{"compound": "hexagonal LaIr₂Al₃", "space_group": "P6/mmm", "method": "vdW-DF3-opt1", "formation energy per atom [eV per atom]": -0.77}
{"compound": "RuSbAs", "space_group": "P21/c", "method": "DFT (PBEsol)", "formation energy per atom [eV per atom]": -0.25}
{"compound": "SrAgZn2In", "space_group": "Imm2", "method": "DFT (r2SCAN)", "formation energy per atom [eV per atom]": -0.27}
{"compound": "orthorhombic MnFeCo₂Ni₈", "space_group": "Fmm2", "method": "MACE-MPA-0 (machine-learned potential)", "formation energy per atom [eV per atom]": -0.02}
{"compound": "Ta5Pt", "space_group": "Cmmm", "method": "PET-OMat-S (machine-learned potential)", "formation energy per atom [eV per atom]": -0.23}
{"compound": "cubic Zr₆AgIn", "space_group": "Pm-3", "method": "DFT-LDA", "formation energy per atom [eV per atom]": -0.22}
{"compound": "tetragonal Li₂LaAlO₄", "space_group": "I-42m", "method": "DFT (PBEsol)", "formation energy per atom [eV per atom]": -2.85}
{"compound": "InAlPSb", "space_group": "R3m", "method": "SevenNet-0 (machine-learned potential)", "formation energy per atom [eV per atom]": -0.22}
{"compound": "cubic CaLi₂In", "space_group": "Fm-3m", "method": "DFT (PBEsol)", "formation energy per atom [eV per atom]": -0.31}
{"compound": "monoclinic ordered ScAl₀.₅In₀.₅O₃", "space_group": "P2₁/c", "method": "hybrid DFT (HSE06)", "formation energy per atom [eV per atom]": -2.96}
{"compound": "SrB2SiS6", "space_group": "P1", "method": "DFT (r2SCAN)", "formation energy per atom [eV per atom]": -1.01}
{"compound": "Ba2Fe2Rh2SbAs3", "space_group": "C2", "method": "DFT-LDA", "formation energy per atom [eV per atom]": -0.69}